Simulation summary

Formula; Case; Functional; Remark; IS energy referenced to the separated reactants, neutral site and gas-phase HF [eV]; TS energy referenced to the separated reactants, neutral site and gas-phase HF [eV]; E_FS relative to neutral site + HF(g) [eV]
O vacancy near the interface of SiO2 on both polar faces of 4H-SiC; 3.5 Å into the amorphous SiO2 from interface 1, the Si face, (0001), of 4H-SiC against SiO2, total charge 0, reaction: Si-Si + HF → Si-F + H-Si; RPBE; "one path at one site in one model; only one step of a longer route, starting from an intermediate; not checked against measurements"; 0.84; 1.61; -1.26